First-principles data

crystal  symmetry  theory  density [g/cm³]
NaNbMoO6  P1  DFT-r2SCAN  4.40